DFT results

- As3Se2 (C2/m): rev-vdW-DF2 formation enthalpy 0.04 eV/atom